Within SevenNet-l3i5 (machine-learned potential), tetragonal Ga₂CaSiN₄ in #121 is found to have a lowest q = 0 optical phonon frequency ν_opt (minus sign if imaginary) of 184.3 cm^-1. rhombohedral YCsTe₂ in #160 was studied in PET-OMat-S+D3(BJ) (machine-learned potential), where its lowest q = 0 optical phonon frequency ν_opt (minus sign if imaginary) equals 53.69 cm^-1, its κ_l,avg (300 K) equals 1.823 W/m-K, its lattice contribution to the thermal conductivity normal to the c axis at room temperature equals 2.043 W/m-K, its c-axis κ_lat at room temperature equals 1.383 W/m-K and its isotropic average of the lattice thermal conductivity tensor at room temperature in the absence of isotopic disorder equals 1.829 W/m-K. Within MACE-MPA-0 (machine-learned potential), MgInNO in Pmc21 is found to have a lowest q = 0 optical phonon frequency ν_opt (minus sign if imaginary) of 63.24 cm^-1. tetragonal PdLaGe₂Si in #107 was studied in MACE-MPA-0 (machine-learned potential), where its lowest q = 0 optical phonon frequency ν_opt (minus sign if imaginary) equals 86.68 cm^-1. stannite SnZnCu₂S₄ (+2.25% uniaxial strain along [100]) was studied in N12, where its lowest q = 0 optical phonon frequency ν_opt (minus sign if imaginary) equals 77.30 cm^-1. Within PET-MAD-S 1.6 (machine-learned potential), WC-type MoN in P-6m2 (+0.75% shear strain between [1-100] and [11-20]) is found to have a lowest q = 0 optical phonon frequency ν_opt (minus sign if imaginary) of 304.5 cm^-1. tetragonal ScY₂CdC in #123 was studied in PET-MAD-S 1.6 (machine-learned potential), where its lowest q = 0 optical phonon frequency ν_opt (minus sign if imaginary) equals 94.07 cm^-1. Zn2CdHgS3Se in Pm (+1.2% biaxial strain in the (001) plane) was studied in PET-OMAD-S (machine-learned potential), where its lowest q = 0 optical phonon frequency ν_opt (minus sign if imaginary) equals 28.21 cm^-1. orthorhombic PtRhWV in #47 (+3% shear strain between [100] and [001]) was studied in DFT (r2SCAN), where its lowest q = 0 optical phonon frequency ν_opt (minus sign if imaginary) equals 103.6 cm^-1. cubic HfCdF₆ in #225 was studied in DFT (r2SCAN), where its lowest q = 0 optical phonon frequency ν_opt (minus sign if imaginary) equals -30.43 cm^-1. orthorhombic Zn₃CdSeTe₃ in #38 was studied in PET-MAD-S 1.6 (machine-learned potential), where its lowest q = 0 optical phonon frequency ν_opt (minus sign if imaginary) equals 32.52 cm^-1, its κ_l,avg (300 K) equals 4.567 W/m-K and its isotropic average of the lattice thermal conductivity tensor at room temperature in the absence of isotopic disorder equals 4.693 W/m-K. trigonal TiAs₂O₆Br₂ in #147 was studied in rVV10 (remark: doubtful: the cells may differ in a second way, such as a distortion that only some of them made, so their differences needn't come from the stated change), where its lowest q = 0 optical phonon frequency ν_opt (minus sign if imaginary) equals 75.03 cm^-1. monoclinic Sn₂Cd₂AsSb₃ in #5 was studied in SevenNet-l3i5 (machine-learned potential), where its lowest q = 0 optical phonon frequency ν_opt (minus sign if imaginary) equals 28.73 cm^-1. Within hybrid DFT (HSE06), rhombohedral Cd₅PbTe₆ in #146 is found to have a lowest q = 0 optical phonon frequency ν_opt (minus sign if imaginary) of 26.47 cm^-1. trigonal Tl₂Al₂SSe₃ in #156 (-3% biaxial strain in the (0001) plane, other dimensions held) was studied in PET-OMat-S (machine-learned potential), where its lowest q = 0 optical phonon frequency ν_opt (minus sign if imaginary) equals 31.66 cm^-1. Within PET-OMAD-S (machine-learned potential), tetragonal SiGe₉ in #119 (+0.8% uniaxial strain along [110]) is found to have a lowest q = 0 optical phonon frequency ν_opt (minus sign if imaginary) of 60.08 cm^-1.